Computed values

r2SCAN run on tetragonal Mn2FeGe5 (P-4n2) (remark: without LO-TO splitting) finished: highest-frequency Γ mode without LO–TO splitting = 330 1/cm
r2SCAN run on π-Mg3FeAl9Si5 (remark: without LO-TO splitting) finished: highest-frequency Γ mode without LO–TO splitting = 392 1/cm
r2SCAN run on tetragonal PrIr2Ge2 (P4/nmm) (remark: without LO-TO splitting) finished: highest-frequency Γ mode without LO–TO splitting = 271 1/cm
r2SCAN run on trigonal LaBiO2S (P3m1) (remark: without LO-TO splitting) finished: highest-frequency Γ mode without LO–TO splitting = 403 1/cm
r2SCAN run on bloedite (Na2Mg(SO4)2·4H2O) (remark: without LO-TO splitting) finished: highest-frequency Γ mode without LO–TO splitting = 3537 1/cm
r2SCAN run on tetragonal Ba8Y4CuW3O24 (I4/mmm) (remark: has imaginary modes; without LO-TO splitting) finished: highest-frequency Γ mode without LO–TO splitting = 867 1/cm
r²SCAN+U run on orthorhombic Zn2VO4 (Imma) (remark: without LO-TO splitting) finished: highest-frequency Γ mode without LO–TO splitting = 692 1/cm
r2SCAN run on orthorhombic Cs2AgF4 (Cmce) (remark: without LO-TO splitting) finished: highest-frequency Γ mode without LO–TO splitting = 409 1/cm
r2SCAN run on HfO(SO4) (Pnma) (remark: has imaginary modes; without LO-TO splitting) finished: highest-frequency Γ mode without LO–TO splitting = 1273 1/cm
r²SCAN+U run on 3R-silver chromite (remark: without LO-TO splitting) finished: highest-frequency Γ mode without LO–TO splitting = 640 1/cm
r2SCAN run on Cu2HgSiSeS3 (Cm) (remark: without LO-TO splitting) finished: highest-frequency Γ mode without LO–TO splitting = 492 1/cm
r²SCAN+U run on double perovskite La2CoTiO6 (remark: without LO-TO splitting) finished: highest-frequency Γ mode without LO–TO splitting = 699 1/cm